Computed values

ScPdSn in P6̄2c, No. 190; r2SCAN+rVV10; shear modulus: 57 GPa; modulus of elasticity in tension: 148 GPa
Cs2MgF4 in I4/mmm; r2SCAN+rVV10; K0: 44 GPa